First-principles data

orthorhombic Ru<sub>2</sub>Ge<sub>3</sub>
functional: r2SCAN with HSE06 band edges
p type limit above valence band: -0.46 eV
n type limit below conduction band: 0.06 eV